First-principles data

crystal, space group, system, theory, remark, "defect formation energy of dissolved V, chemical potentials fixed by bulk V and bulk Al [eV]"
AlTi2N, "P63/mmc, #194", vanadium substituting for Al, optB86b-vdW on r2SCAN geometries, not checked against measurements, 1.48